Calculated properties

Al2B6Sc (P6/mmm) by r²SCAN => theoretical density 3.39 g/cm3, decomposition energy (negative if stable) 35 meV atom⁻¹, cohesion energy 5.72 eV per atom, Fermi-level density of states 0.16 per eV per atom